First-principles data

BaCu2SnS4 in #5 by DFT (r2SCAN) -> band gap pressure coefficient 36.2 meV/GPa, calculated band gap volume deformation potential -1.32 eV, calculated hydrostatic deformation potential of the lowest direct gap (dE/d ln V) -2.22 eV, hydrostatic bulk modulus 36.3 GPa
C12H8O2 in P21/c by r2SCAN+rVV10 -> band gap pressure coefficient -145 meV/GPa, calculated band gap volume deformation potential 2.09 eV, calculated hydrostatic deformation potential of the lowest direct gap (dE/d ln V) 2.16 eV, hydrostatic bulk modulus 14.4 GPa
chalcopyrite CuGaSe2 by DFT (r2SCAN) -> band gap pressure coefficient 64.9 meV/GPa, calculated band gap volume deformation potential -4.53 eV, calculated hydrostatic deformation potential of the lowest direct gap (dE/d ln V) -4.53 eV, hydrostatic bulk modulus 69.9 GPa [expt.: bulk modulus = 71 GPa (chalcopyrite)]
SrCa3S4 in P4/mmm by DFT (r2SCAN) -> band gap pressure coefficient -37.8 meV/GPa, calculated band gap volume deformation potential 2.21 eV, calculated hydrostatic deformation potential of the lowest direct gap (dE/d ln V) 2.21 eV, hydrostatic bulk modulus 58.5 GPa
BaHfWN4 in P21/m by DFT (r2SCAN) -> band gap pressure coefficient -0.4 meV/GPa, calculated band gap volume deformation potential 0.03 eV, hydrostatic bulk modulus 73.1 GPa
Rb2CuCl4 in #64 by r2SCAN+rVV10 -> band gap pressure coefficient -180 meV/GPa, calculated band gap volume deformation potential 3.76 eV, calculated hydrostatic deformation potential of the lowest direct gap (dE/d ln V) 4.01 eV, d(log moment)/d(log volume) 0.12, hydrostatic bulk modulus 20.9 GPa
MgAlO(PO4) in #14 by DFT (r2SCAN) -> band gap pressure coefficient 45.2 meV/GPa, calculated band gap volume deformation potential -4.05 eV, calculated hydrostatic deformation potential of the lowest direct gap (dE/d ln V) -4.79 eV, hydrostatic bulk modulus 89.6 GPa
BaAgZnF6 in #5 by DFT (r2SCAN) -> band gap pressure coefficient -29.8 meV/GPa, calculated band gap volume deformation potential 1.63 eV, calculated hydrostatic deformation potential of the lowest direct gap (dE/d ln V) 1.54 eV, d(log moment)/d(log volume) 0.05, hydrostatic bulk modulus 54.7 GPa
NaC4N3 in P-1 by DFT (r2SCAN) -> band gap pressure coefficient 103 meV/GPa, calculated band gap volume deformation potential -1.52 eV, calculated hydrostatic deformation potential of the lowest direct gap (dE/d ln V) -1.31 eV, hydrostatic bulk modulus 14.7 GPa
CaNi2(P2O7)2 in #1 by r2SCAN+U -> band gap pressure coefficient 25.4 meV/GPa, calculated band gap volume deformation potential -1.64 eV, calculated hydrostatic deformation potential of the lowest direct gap (dE/d ln V) -1.64 eV, d(log moment)/d(log volume) 0.01, hydrostatic bulk modulus 64.7 GPa
La2MgPtO6 in #148 by DFT (r2SCAN) -> band gap pressure coefficient 22.3 meV/GPa, calculated band gap volume deformation potential -3.67 eV, calculated hydrostatic deformation potential of the lowest direct gap (dE/d ln V) -3.67 eV, hydrostatic bulk modulus 164 GPa
Mo(PO4)F in #12 by r2SCAN+U -> band gap pressure coefficient 28.4 meV/GPa, calculated band gap volume deformation potential -1.74 eV, calculated hydrostatic deformation potential of the lowest direct gap (dE/d ln V) -1.18 eV, d(log moment)/d(log volume) 0.00, hydrostatic bulk modulus 61.4 GPa
Ba3P2 in I-42d by r2SCAN+rVV10 -> band gap pressure coefficient -34.0 meV/GPa, calculated band gap volume deformation potential 1.06 eV, hydrostatic bulk modulus 31.2 GPa
ordered In0.5Al0.5S in #12 by r2SCAN+rVV10 -> band gap pressure coefficient -225 meV/GPa, calculated band gap volume deformation potential 4.66 eV, calculated hydrostatic deformation potential of the lowest direct gap (dE/d ln V) 5.93 eV, hydrostatic bulk modulus 20.7 GPa
perovskite CsCaH3 in Pm-3m by DFT (r2SCAN) -> band gap pressure coefficient -40.7 meV/GPa, calculated band gap volume deformation potential 1.01 eV, calculated hydrostatic deformation potential of the lowest direct gap (dE/d ln V) 1.01 eV, hydrostatic bulk modulus 24.8 GPa
Au(O2)F in #20 by r2SCAN+rVV10 -> band gap pressure coefficient -56.9 meV/GPa, calculated band gap volume deformation potential 2.18 eV, calculated hydrostatic deformation potential of the lowest direct gap (dE/d ln V) 0.92 eV, hydrostatic bulk modulus 38.3 GPa
BaCr(PO4)2 in #12 by r2SCAN+U -> band gap pressure coefficient 25.0 meV/GPa, calculated band gap volume deformation potential -1.60 eV, calculated hydrostatic deformation potential of the lowest direct gap (dE/d ln V) -1.24 eV, d(log moment)/d(log volume) 0.40, hydrostatic bulk modulus 63.9 GPa
C6H16O4SSn in #2 by r2SCAN+rVV10 -> band gap pressure coefficient 121 meV/GPa, calculated band gap volume deformation potential -1.39 eV, calculated hydrostatic deformation potential of the lowest direct gap (dE/d ln V) -1.10 eV, hydrostatic bulk modulus 11.5 GPa
Sr5MnS6 in #12 by r2SCAN+rVV10 -> band gap pressure coefficient -58.4 meV/GPa, calculated band gap volume deformation potential 3.35 eV, calculated hydrostatic deformation potential of the lowest direct gap (dE/d ln V) 3.50 eV, d(log moment)/d(log volume) 0.01, hydrostatic bulk modulus 57.4 GPa
CaGeSiO5 in C2/c by DFT (r2SCAN) -> band gap pressure coefficient 71.2 meV/GPa, calculated band gap volume deformation potential -10.8 eV, calculated hydrostatic deformation potential of the lowest direct gap (dE/d ln V) -10.2 eV, hydrostatic bulk modulus 152 GPa
CaCrIrO6 in #163 by DFT (r2SCAN) -> band gap pressure coefficient -3.9 meV/GPa, calculated band gap volume deformation potential 0.39 eV, calculated hydrostatic deformation potential of the lowest direct gap (dE/d ln V) 0.32 eV, d(log moment)/d(log volume) 0.47, hydrostatic bulk modulus 102 GPa
AuRhF6 in #12 by r2SCAN+rVV10 -> band gap pressure coefficient 7.4 meV/GPa, calculated band gap volume deformation potential -0.33 eV, calculated hydrostatic deformation potential of the lowest direct gap (dE/d ln V) -0.68 eV, hydrostatic bulk modulus 45.1 GPa
FeTe in #67 by r2SCAN+rVV10 -> band gap pressure coefficient -75.7 meV/GPa, calculated band gap volume deformation potential 1.69 eV, calculated hydrostatic deformation potential of the lowest direct gap (dE/d ln V) 1.54 eV, d(log moment)/d(log volume) 0.21, hydrostatic bulk modulus 22.3 GPa
GeV(BO3)2 in #148 by r2SCAN+U -> band gap pressure coefficient -10.0 meV/GPa, calculated band gap volume deformation potential 1.71 eV, calculated hydrostatic deformation potential of the lowest direct gap (dE/d ln V) 1.45 eV, d(log moment)/d(log volume) 0.07, hydrostatic bulk modulus 170 GPa